## Mo1 Re1 S4 [Pm, no. 6], 2D slab, 2 layers
PBE+D3(BJ) results
DOS near E_F (about ±0.2 eV): 0.480 states/eV per atom